DFT results

formula & system & functional & remark & result \\
\hline
β-Si3N4(0001) with 6.0 NH2 and 6.0 NH per nm² & etch step (*N)2(*NH)Ge(NH2) + HCl(g) → (*N)2(*NH)GeCl + NH3(g) (HCl replacing NH2; Ge in place of the reacting Si atom), 1.50 nm² cell & r2SCAN+rVV10 & the saddle covers only a later part of the step & calculated thin-slab energy gap at the reaction saddle point, taking surface states into account 2.45 eV \\
non-crystalline SiO$_{2}$ with free OH at an areal density of 1.4 nm⁻² & etch step (*O)3Si(OH) + HF(g) + HF(g) → (*O)2SiF(OH) + *OH + HF(g) (HF breaking the Si-O back bond, with a second HF as the proton's relay), Si site, reactant r(Si-O) = 1.62, 1.64, 1.64, 1.66 Å, rupture of the 1.66 Å bond, A$_{cell}$ = 1.45 nm² & HSE06-D3(BJ)//r2SCAN+rVV10 & one patch of a glass that a learned potential made; one site of one small amorphous model; the surface is metastable, as it has a lower form & calculated band gap of the thin slab before the reaction step, including surface states 6.90 eV; E$_{HOMO}$ − E$_{vac}$ of the slab before reaction -8.95 eV; lowest unoccupied level of the slab relative to the vacuum level before reaction -2.05 eV \\
Si(100)-(2×1):F with one F per dimer atom & etch step (*Si)2(*SiF)SiF + HF(g) → (*Si)2SiF2 + *SiHF (HF breaking the Si-Si dimer bond; doped with P; P in place of a subsurface Si, two bonds from the site), simulation cell of 1.18 nm² & HSE06-D3(BJ)//r2SCAN+rVV10 & a state is metallic, and so sensitive to the k-mesh; its electronic state is in doubt; its k-points omit Γ, so the gap may be too wide & calculated band gap of the thin slab before the reaction step, including surface states 0.00 eV; calculated thin-slab energy gap at the reaction saddle point, taking surface states into account 0.00 eV \\